Calculations on an O vacancy with added F near the interface of HfO2/SiO2 on Si0.75Ge0.25(001) strained to Si (0.1 Å into the amorphous SiO2 from interface 1, the upper (001) face of Si0.75Ge0.25 against SiO2) with HSE (remark: one site in one model; not checked against measurements) yield a binding energy (positive if bound) relative to a free F atom (charge 0 before and after) of 3.75 eV, a binding energy (positive if bound) relative to a free F atom (charge -1 before and after) of 6.23 eV, a binding energy (positive if bound) relative to a free F atom (Fermi level at the VBM of Si0.75Ge0.25) of 4.46 eV, a binding energy (positive if bound) relative to a free F atom (Fermi level at mid-gap of Si0.75Ge0.25) of 4.00 eV and a binding energy (positive if bound) relative to a free F atom (Fermi level at the CBM of Si0.75Ge0.25) of 4.32 eV.

With r²SCAN, we obtain for nitrogen on the oxygen site with added fluorine near the interface of a-Al$_2$O$_3$ on a-InGaZnO$_4$ (d$_{int}$ = 0.2 Å (in a-InGaZnO$_4$, from interface #1)) (remark: one site in one model; includes a wider rearrangement of the stack; not checked against measurements) a binding energy (positive if bound) relative to a free F atom (charge +2 before and after) of 3.82 eV and a binding energy (positive if bound) relative to a free F atom (charge +1 before and after) of 3.91 eV.

Calculations on F added to a threefold-coordinated Si atom (bonded to three C) near the interface of SiO$_2$ with the polar surfaces of 4H-SiC (model 3) (0.7 Å from the SiO$_2$/4H-SiC(0001) Si-face interface (interface 1), on the 4H-SiC side) with HISS (remark: one site in one model; the site was built around H, so may be tight; a lower structure may be missing; not checked against measurements) yield a binding energy (positive if bound) relative to a free F atom (charge 0 before and after) of 6.60 eV, a binding energy (positive if bound) relative to a free F atom (Fermi level at the VBM of 4H-SiC) of 4.78 eV, a binding energy (positive if bound) relative to a free F atom (Fermi level at mid-gap of 4H-SiC) of 6.60 eV and a binding energy (positive if bound) relative to a free F atom (Fermi level at the CBM of 4H-SiC) of 6.24 eV.

Calculations on near-interfacial V_O defect with one F atom added, a-HfO$_2$ on a-InGa$_3$Zn$_2$O$_8$ (d$_{int}$ = 1.0 Å (in a-HfO$_2$, from interface #1)) with HSE (remark: one site in one model; includes a wider rearrangement of the stack; a lower structure may be missing; not checked against measurements) yield a binding energy (positive if bound) relative to a free F atom (Fermi level at the VBM of amorphous InGa3Zn2O8) of 1.76 eV, a binding energy (positive if bound) relative to a free F atom (Fermi level at mid-gap of amorphous InGa3Zn2O8) of 3.19 eV and a binding energy (positive if bound) relative to a free F atom (Fermi level at the CBM of amorphous InGa3Zn2O8) of 4.62 eV.